r2SCAN+rVV10 gives C15H12N2O4S (P-1) a distance to the next valence band of 0.11 eV. r2SCAN gives YCuSe2 (P2/m) a distance to the next valence band of 0.02 eV. r2SCAN predicts that Bi2W3O10(TeO3)2 (C2/c) has a distance to the next valence band of 0.00 eV. r2SCAN gives CdSiN2 (Pna2_1) a distance to the next valence band of 0.00 eV. r2SCAN+rVV10 gives C8H8O5 (P-1) a distance to the next valence band of 0.01 eV. r2SCAN+rVV10 predicts that ScSr3P3 (Pnma) has a distance to the next valence band of 0.00 eV. r2SCAN gives Bi3Se5O14F (P2_1) a distance to the next valence band of 0.00 eV. r2SCAN gives MgBaAsF (P4/nmm) a distance to the next valence band of 0.00 eV. r2SCAN predicts that GaBaKF6 (P312) has a distance to the next valence band of 0.00 eV. r2SCAN gives GaKP2S7 (C2) a distance to the next valence band of 0.12 eV. r2SCAN gives IrPSe (Pca21) a distance to the next valence band of 0.00 eV. r2SCAN+rVV10 predicts that GaFr2Cl5 (I4mm) has a distance to the next valence band of 0.29 eV. r2SCAN gives WK3N3 (Cmcm) a distance to the next valence band of 0.00 eV. r2SCAN predicts that SrB2S4 (I4/m) has a distance to the next valence band of 0.00 eV. r2SCAN predicts that SnK2Te3O12 (R-3m) has a distance to the next valence band of 0.00 eV. r2SCAN+rVV10 predicts that Ra2H2S (P-3m1) has a distance to the next valence band of 0.25 eV.